Computed values

| formula | space group | method | bandgap (r2SCAN, SOC not included) [eV] |
|---|---|---|---|
| Ba6Sc2Ti4O17 | P63/mmc | r2SCAN | 3.08 |
| orthorhombic thallium barium cerium fluoride Tl$_{2}$BaCeF$_{8}$ | Pmmm, orthorhombic | r2SCAN | 1.11 |
| BiMg2VO6 | Pnma | r2SCAN | 3.73 |
| cubic radium calcium tungsten oxide Ra$_{2}$CaWO$_{6}$ | Fm$\bar{3}$m, cubic | r2SCAN | 3.27 |